{"compound": "BaMgCu2(11-20) slab", "space_group": "R-3m", "system": "4.5-Å-thick slab", "method": "HSE12s", "remark": "doubtful", "density of states N(E) averaged over approximately E_F ± 0.2 eV [states/eV per atom]": 0.365}
{"compound": "As3Se4", "space_group": "R-3m", "method": "rVV10", "E_f [eV per atom]": 0.0}